HSE06 gives wurtzite ZnO with Li on 25% of the cation sites and In on 25% of the cation sites (stress-free, one quasi-random Zn24Li12In12O48 cell) (remark: this method missed its lab check) a computed band gap (counting any defect levels) of 2.07 eV.